{"compound": "NbW2SiGe5", "space_group": "Cm", "method": "PET-OMat-S (machine-learned potential)", "formation energy [eV/atom]": -0.09}
{"compound": "SbI3F8", "space_group": "P-1, No. 2", "method": "PBE+D3(BJ)", "formation energy [eV/atom]": -1.68}
{"compound": "GeSb2SeTe3", "space_group": "R3m", "system": "sheet, 1 layer", "method": "rev-vdW-DF2", "formation energy [eV/atom]": -0.09}
{"compound": "FeGa", "space_group": "Pm-3m, No. 221", "method": "LDA", "remark": "doubtful: it includes the strain energy of another functional's geometry", "formation energy [eV/atom]": -0.14}
{"compound": "VMo3Te5S3", "space_group": "Pm, No. 6", "method": "PET-MAD-S 1.6 (machine-learned potential)", "remark": "doubtful: it includes the strain energy of another functional's geometry", "formation energy [eV/atom]": -0.49}
{"compound": "In2Ga2Al2Sb5As", "space_group": "Pm, No. 6", "method": "GGA-PBE", "remark": "doubtful: it includes the strain energy of another functional's geometry", "formation energy [eV/atom]": -0.15}
{"compound": "SiC", "space_group": "Cm, No. 8", "method": "GGA-PBE", "formation energy [eV/atom]": 0.44, "observed": "SiC (3C, F-43m): formation enthalpy -62.7 kJ/mol, or -0.325 eV/atom (298 K)"}
{"compound": "PtNiGe2", "space_group": "Pmn21, No. 31", "method": "r2SCAN+rVV10", "remark": "doubtful: it includes the strain energy of another functional's geometry", "formation energy [eV/atom]": -0.37}
{"compound": "Sn2Ge3Se2Te2S", "space_group": "Cm, No. 8", "method": "SevenNet-l3i5 (machine-learned potential)", "formation energy [eV/atom]": -0.24}
{"compound": "AuIn", "space_group": "Pm, No. 6", "method": "r²SCAN", "formation energy [eV/atom]": -0.18, "observed": "AuIn (phase not stated): formation enthalpy -10.8 kcal/mol (298.15 K)"}
{"compound": "RbK2TaO8", "space_group": "I-4, No. 82", "method": "LDA", "remark": "doubtful: it includes the strain energy of another functional's geometry", "formation energy [eV/atom]": -1.72}
{"compound": "LaYScTl9", "space_group": "P3m1, No. 156", "method": "GGA-PBEsol", "formation energy [eV/atom]": -0.29}